β-Ga$_{2}$O$_{3}$:Ti (C2/m) with [Ti] = 1.6×10²¹ cm⁻³ (4.17% of the Ga sites) (neutral dopants periodically arranged on C$_{s}$ sites with 6-fold oxygen coordination, undoped lattice constants from r2SCAN, SOC omitted) was studied in HSE06 on r²SCAN geometries (remark: not checked against measurements), where its mean energy of the lowest minority-spin Ti d level in the conduction band (above the valence band edge) equals 6.87 eV, its bottom of the lowest minority-spin Ti d level in the conduction band (above the valence band edge) equals 6.58 eV, its top of the lowest minority-spin Ti d level in the conduction band (above the valence band edge) equals 7.10 eV, its filling of the lowest minority-spin Ti d level in the conduction band equals 0.0 % and its share on Ti of the lowest minority-spin Ti d level in the conduction band equals 70 %.